{"formula": "SnHfS₂Se₂", "sg": "P3m1", "case": "(0001) plane strained biaxially by -3.6%, remaining dimensions unchanged", "xc": "PBE0", "calculated VBM–CBM gap [eV]": 1.51}
{"formula": "TiZrBa₂O₆", "sg": "P4/mmm", "case": "-2.25% isotropic strain within the (001) plane", "xc": "DFT (PBE)", "lattice strain Δd/d_0 of the (001) planes [%]": 1.524}
{"formula": "Hg5Se2Te3", "sg": "I-4m2", "xc": "PET-OMAD-S (machine-learned potential)", "remark": "without LO-TO splitting", "maximum zone-center phonon frequency (no LO-TO splitting) [1/cm]": 153}
{"formula": "wurtzite magnesium telluride", "sg": "P6₃mc", "case": "+0.75% isotropic strain within the (0001) plane", "xc": "optB88-vdW", "effective mass of electrons [m_0]": 0.17}
{"formula": "GaAlB2N4", "sg": "P3m1", "case": "at 4 GPa", "xc": "PBE+D3(BJ)", "a-axis length [Å]": 2.598, "c-axis lattice parameter [Å]": 12.96, "crystallographic density D_x [g/cc]": 3.823, "average nearest-neighbor distance [Å]": 1.740, "smallest first-neighbour distance of nitrogen [Å]": 1.500, "maximum distance from N to its first-shell neighbors [Å]": 2.094}
{"formula": "SnFe₃Mo₃Ge", "sg": "Pm", "xc": "DFT (PBE)", "net spin moment [μB/atom]": 0.81}
{"formula": "W₃NbS₇Se", "sg": "Pm", "case": "ε_[100] = +2%, uniaxial", "xc": "r2SCAN meta-GGA", "electronic density of states near the Fermi level (within about 0.4 eV) [states/eV per atom]": 0.218}
{"formula": "Sr2Pb2ZrSnTi2O12", "sg": "I4mm", "case": "-3% biaxial strain in the (110) plane", "xc": "DFT (PBEsol)", "V/N [Å³ per atom]": 12.5}
{"formula": "MoWV₂Te₈", "sg": "P6̄m2", "xc": "rev-vdW-DF2", "ΔH_f [eV atom⁻¹]": -0.22}
{"formula": "Ni₃Pt₂Co₄Fe₅", "sg": "P4mm", "case": "ε_[001] = -1.5%, uniaxial", "xc": "DFT (PBE)", "avg. transverse strain ε_T [%]": 0.638}
{"formula": "Ti₃SrBa₂O₉", "sg": "Pmm2", "xc": "DFT (PBE)", "minimum optical phonon frequency ω_min at the Γ point (imaginary modes negative) [1/cm]": -104.9}
{"formula": "elemental silver", "xc": "DFT (PBE)", "compression modulus [GPa]": 91, "lab value": "bulk modulus = 104 GPa (fcc, 293 K, adiabatic)"}